First-principles data

compound; system; method; remark; result
amorphous oxide with a metal composition of In:Ga:Zn = 2:3:1; O atom (bonded to 2 In and 2 Ga at 2.00 to 2.24 Å), defect-free, quenched sample 2; r2SCAN meta-GGA; "such values missed their lab check; a learned potential made the glass; the sign means little, as η is near 1"; "¹⁷O C_Q 2.04 MHz; quadrupole asymmetry parameter η 0.92"
amorphous In-Ga-Zn oxide (In:Ga:Zn = 3:1:2); "O atom (bonded to 2 In and 1 Zn; to 3 In and 1 Zn without the defect; 2.57 Å from the defect) at an O vacancy holding one H (charge -1; as H on metal; the missing O was bonded to 2 In and 1 Ga; nearest metals Ga at 1.8 Å, In at 2.2 Å, In at 2.4 Å, Ga at 3.4 Å and Zn at 3.5 Å)"; r2SCAN meta-GGA; "such values missed their lab check; a learned potential made the glass; it may ionize in a larger cell; metals trap two of the electrons, and in HSE06 such forms are almost never as stable as charge +1"; "¹⁷O C_Q 4.59 MHz; quadrupole asymmetry parameter η 0.16"
a-InGaZnO4 at a low density of 4.75 g/cm³; "O atom (of a hydroxyl; neighbours In at 2.13 Å (which has 5 O), In at 2.14 Å (6 O); H at 0.965 Å; 0.96 Å from the defect) at interstitial H (charge +1; as a hydroxyl; nearest metals In at 2.6 Å, In at 2.7 Å, Zn at 3.0 Å, Zn at 3.6 Å and Zn at 3.8 Å)"; LAK on r2SCAN geometries; "such values missed their lab check; a learned potential made the glass"; "¹⁷O C_Q -7.03 MHz; quadrupole asymmetry parameter η 0.78"
amorphous oxide with a metal composition of In:Ga:Zn = 1:3:2; "O atom (bonded to 3 Ga and 1 Zn; 3.44 Å from the defect) at an O vacancy holding two H (charge +2; as one H on metal and a hydroxyl; the missing O was bonded to 2 Ga and 1 Zn; nearest metals Ga at 1.7 Å, Zn at 1.9 Å, Ga at 2.5 Å, Ga at 3.1 Å and In at 3.5 Å)"; HSE06 on r2SCAN geometries; "such values missed their lab check; a learned potential made the glass"; ¹⁷O C_Q -1.43 MHz
amorphous oxide with a metal composition of In:Ga:Zn = 10:1:1; "O atom (of a hydroxyl; neighbours In at 2.08 Å (which has 5 O), In at 2.12 Å (5 O); H at 1.008 Å; 1.01 Å from the defect) at interstitial H (charge -1; as a hydroxyl; nearest metals In at 2.6 Å, In at 2.6 Å, In at 2.8 Å, In at 2.9 Å and In at 3.0 Å)"; HSE06 on r2SCAN geometries; "such values missed their lab check; a learned potential made the glass; it may ionize in a larger cell; metals trap two of the electrons, and in HSE06 such forms are almost never as stable as charge +1; includes a lasting rearrangement of the glass"; "¹⁷O C_Q 5.71 MHz; quadrupole asymmetry parameter η 0.67"
amorphous In-Ga-Zn oxide (In:Ga:Zn = 2:1:3); O atom (bonded to 2 In, 1 Ga and 1 Zn at 1.91 to 2.27 Å), defect-free, quenched sample 2; r2SCAN meta-GGA; "such values missed their lab check; a learned potential made the glass"; "¹⁷O C_Q 2.49 MHz; quadrupole asymmetry parameter η 0.64"
amorphous In-Ga-Zn oxide (In:Ga:Zn = 4:1:1); "O atom (bonded to 3 In; 3.98 Å from the defect) at interstitial H (charge -1; as a hydroxyl; nearest metals In at 2.4 Å, In at 2.4 Å, In at 2.5 Å, In at 2.9 Å and Ga at 3.0 Å)"; LAK on r2SCAN geometries; "such values missed their lab check; a learned potential made the glass; metals trap two of the electrons, and in HSE06 such forms are almost never as stable as charge +1; includes a lasting rearrangement of the glass"; ¹⁷O C_Q 4.19 MHz
amorphous In-Ga mixed oxide with a molar In-to-Ga ratio of 1:1; O atom (bonded to 1 In and 2 Ga at 1.80 to 2.05 Å), defect-free, quenched sample 1; LAK on r2SCAN geometries; "such values missed their lab check; a learned potential made the glass"; ¹⁷O C_Q 5.33 MHz
amorphous In-Ga mixed oxide with a molar In-to-Ga ratio of 1:2; "O atom (bonded to 1 In and 2 Ga; to 1 In and 3 Ga without the defect; 3.40 Å from the defect) at interstitial H (charge -1; as a hydroxyl; nearest metals Ga at 2.3 Å, Ga at 2.6 Å, Ga at 2.7 Å, In at 2.8 Å and Ga at 3.1 Å)"; LAK on r2SCAN geometries; "such values missed their lab check; a learned potential made the glass; metals trap two of the electrons, and in HSE06 such forms are almost never as stable as charge +1; includes a lasting rearrangement of the glass"; ¹⁷O C_Q 4.60 MHz
amorphous-phase In2O3; "O atom (bonded to 4 In; 2.75 Å from the defect) at an O vacancy holding two H (charge 0; as two H on metals; the missing O was bonded to 4 In; nearest metals In at 2.1 Å, In at 2.4 Å, In at 2.7 Å, In at 2.8 Å and In at 3.5 Å)"; LAK on r2SCAN geometries; "such values missed their lab check; a learned potential made the glass; includes a lasting rearrangement of the glass"; ¹⁷O C_Q 3.57 MHz
amorphous oxide with a metal composition of In:Ga:Zn = 2:2:1; "O atom (bonded to 3 In; 2.03 Å from the defect) at interstitial H (charge +1; as a hydroxyl; nearest metals Zn at 2.4 Å, Zn at 2.6 Å, In at 2.7 Å, In at 2.7 Å and In at 2.8 Å)"; LAK on r2SCAN geometries; "such values missed their lab check; a learned potential made the glass"; ¹⁷O C_Q 2.81 MHz
amorphous oxide with a metal composition of In:Ga:Zn = 4:2:3; "O atom (bonded to 2 In and 2 Zn; 3.24 Å from the defect) at an O vacancy (charge +2; the missing O was bonded to 2 In and 2 Zn; nearest metals In at 2.2 Å, Zn at 2.3 Å, Zn at 2.4 Å, In at 2.5 Å and In at 3.4 Å)"; r2SCAN meta-GGA; "such values missed their lab check; a learned potential made the glass; the sign means little, as η is near 1"; "¹⁷O C_Q -1.53 MHz; quadrupole asymmetry parameter η 0.96"
amorphous In-Ga-Zn oxide (In:Ga:Zn = 1:2:1); O atom (bonded to 3 Ga at 1.85 to 1.92 Å), defect-free, quenched sample 2; r2SCAN meta-GGA; "such values missed their lab check; a learned potential made the glass"; "¹⁷O C_Q 4.10 MHz; quadrupole asymmetry parameter η 0.80"
amorphous In-Ga-Zn oxide (In:Ga:Zn = 2:1:1); "O atom (bonded to 3 In and 1 Zn; 3.36 Å from the defect) at an O vacancy holding one H (charge +1; as H on metal; the missing O was bonded to 2 In and 2 Zn; nearest metals Zn at 1.8 Å, Zn at 2.0 Å, In at 2.3 Å, In at 2.6 Å and Ga at 3.4 Å)"; HSE06 on r2SCAN geometries; "such values missed their lab check; a learned potential made the glass"; ¹⁷O C_Q 3.97 MHz
amorphous In-Zn mixed oxide with a molar In-to-Zn ratio of 1:1; O atom (bonded to 2 In and 2 Zn at 1.93 to 2.37 Å), defect-free, quenched sample 3; r2SCAN with semicore states; "such values missed their lab check; a learned potential made the glass"; ¹⁷O C_Q -1.65 MHz
amorphous In-Ga mixed oxide with a molar In-to-Ga ratio of 1:5; O atom (bonded to 1 In and 2 Ga at 1.83 to 2.18 Å), defect-free, quenched sample 2; HSE06 on r2SCAN geometries; "such values missed their lab check; a learned potential made the glass"; ¹⁷O C_Q 6.28 MHz
amorphous In-Zn mixed oxide with a molar In-to-Zn ratio of 5:1; "O atom (bonded to 4 In; 3.50 Å from the defect) at interstitial H (charge -1; as H on metal; nearest metals In at 1.9 Å, In at 2.0 Å, In at 2.2 Å, In at 3.2 Å and Zn at 3.3 Å)"; LAK on r2SCAN geometries; "such values missed their lab check; a learned potential made the glass; usually not the lowest form at this charge"; ¹⁷O C_Q -1.43 MHz
amorphous In-Ga mixed oxide with a molar In-to-Ga ratio of 3:1; O atom (bonded to 2 In and 1 Ga at 1.81 to 2.18 Å), defect-free, quenched sample 1; HSE06 on r2SCAN geometries; "such values missed their lab check; a learned potential made the glass; the sign means little, as η is near 1"; ¹⁷O C_Q 4.94 MHz
amorphous oxide with a metal composition of In:Ga:Zn = 1:4:1; O atom (bonded to 1 In, 2 Ga and 1 Zn at 1.94 to 2.28 Å), defect-free, quenched sample 2; HSE06 on r2SCAN geometries; "such values missed their lab check; a learned potential made the glass"; ¹⁷O C_Q 2.25 MHz
amorphous-phase Ga2O3; "O atom (bonded to 3 Ga; 2.84 Å from the defect) at interstitial H (charge +1; as a hydroxyl; nearest metals Ga at 2.4 Å, Ga at 2.5 Å, Ga at 2.5 Å, Ga at 2.7 Å and Ga at 2.8 Å)"; HSE06 on r2SCAN geometries; "such values missed their lab check; a learned potential made the glass"; ¹⁷O C_Q 6.10 MHz
amorphous oxide with a metal composition of In:Ga:Zn = 1:1:4; "O atom (bonded to 1 Ga and 2 Zn; 2.89 Å from the defect) at interstitial H (charge +1; as a hydroxyl; nearest metals Ga at 2.5 Å, Zn at 2.5 Å, Zn at 2.6 Å, Zn at 2.7 Å and In at 2.8 Å)"; r2SCAN meta-GGA; "such values missed their lab check; a learned potential made the glass"; "¹⁷O C_Q 3.99 MHz; quadrupole asymmetry parameter η 0.81"
amorphous In-Zn mixed oxide with a molar In-to-Zn ratio of 2:1; "O atom (bonded to 4 In and 1 Zn; to 3 In and 1 Zn without the defect; 2.90 Å from the defect) at an O vacancy holding one H (charge -1; as H on metal; the missing O was bonded to 3 In and 1 Zn; nearest metals Zn at 1.8 Å, In at 1.8 Å, In at 2.2 Å, Zn at 2.9 Å and In at 3.2 Å)"; HSE06 on r2SCAN geometries; "such values missed their lab check; a learned potential made the glass; it may ionize in a larger cell; metals trap two of the electrons, and in HSE06 such forms are almost never as stable as charge +1"; ¹⁷O C_Q -1.99 MHz
amorphous oxide with a metal composition of In:Ga:Zn = 1:1:2; "O atom (neighbours Ga at 1.88 Å (which has 4 O), Zn at 1.99 Å (5 O), Zn at 2.18 Å (4 O), In at 2.23 Å (6 O); 2.59 Å from the defect) at interstitial H (charge -1; as H on metal; nearest metals Zn at 1.7 Å, In at 2.1 Å, Zn at 2.3 Å, Ga at 2.6 Å and In at 3.2 Å)"; HSE06 on r2SCAN geometries; "such values missed their lab check; a learned potential made the glass; usually not the lowest form at this charge"; "¹⁷O C_Q 3.02 MHz; quadrupole asymmetry parameter η 0.82"
amorphous In-Zn oxide (In:Zn = 1:3); O atom (bonded to 1 In and 3 Zn at 1.95 to 2.15 Å), defect-free, quenched sample 4; HSE06 on r2SCAN geometries; "such values missed their lab check; a learned potential made the glass; the sign means little, as η is near 1"; ¹⁷O C_Q 2.08 MHz